r2SCAN predicts that the (010) WVO₄ surface in Pmn2₁ (9.4 Å thick layer) (remark: doubtful: the k-mesh, or the interpolation on it, may be too coarse) has a magnetization M of 0.25 μ_B/atom.
PBEsol gives the (100) surface of MgMnGe in P4/nmm (9.6 Å film) a magnetization M of 0.76 μ_B/atom.